First-principles data

calcium azide (Ca(N3)2) in No. 70, (011) surface plane, top layer N, then N, N and Ca, from the bulk band edges by HSE06 => ionization energy 7.33 eV
I-copper tungsten sulfide(001) slab, top layer 2 S, then Cu2W, from the bulk band edges by r2SCAN+rVV10 => ionization energy 5.85 eV
clinopyroxene SrCoGe2O6(110) slab, top layer O, then CoO, from the bulk band edges by r2SCAN+U => ionization energy 6.58 eV
IrF4 in Fdd2, (001) surface, ending in 2 F over IrF2, from the bulk band edges by HSE06 => ionization energy 10.58 eV
BaDyCuTe3(001) slab in No. 63, top layer half a plane of BaCuTe, then Te, from the bulk band edges by HSE06 (remark: 4f levels left out) => ionization energy 4.66 eV
AgAlTeS(11-1) slab in No. 9, top layer Ag, then S, from the bulk band edges by r2SCAN+rVV10 => ionization energy 5.52 eV
Rb2PdSe2 in Immm, (001) surface, ending in Rb over PdSe2, from the bulk band edges by r2SCAN+rVV10 => ionization energy 2.33 eV
V2SiO4(110) slab in No. 62, top layer 2 O, then SiO, O, V and 2 V, from the bulk band edges by r2SCAN+U => ionization energy 4.69 eV